Simulation summary

compound, space group, case, method, remark, result
monoclinic hafnium oxide, #14, "interstitial Hf, total magnetization (μB): 0 for q = +4, 1 for q = +3", DD-r2SCAN, an unsure charge correction, charge-state transition level (4+/3+) referenced to the VBM 3.69 eV; charge-state transition level (4+/3+) under the CBM 2.89 eV
wurtzite GaN, P63mc, "interstitial O, net spin 1 μB at charge +1 and 0 μB at charge 0", DD-r2SCAN, the same atoms are lower as another defect, charge-state transition level (+/0) referenced to the VBM 1.42 eV; donor ionization energy (+/0) 2.27 eV
2H-aluminum nitride, -, W substituting for Al, r2SCAN with HSE06 band edges, "spin-orbit coupling matters here, and is left out; less sure for a partly filled d or f shell; the host's gap may be too narrow", charge-state transition level (−/2−) referenced to the VBM 5.17 eV; charge-state transition level (−/2−) under the CBM 0.43 eV
Zr-on-N defect in suspended monolayer β-ZrNCl, -, -, HSE06, the carrier is lower when delocalised; an unsure charge correction; such values missed their lab check, charge-state transition level (−/2−) referenced to the VBM 3.50 eV; charge-state transition level (−/2−) under the CBM -0.61 eV; (-1/-2) transition level referenced to vacuum -3.92 eV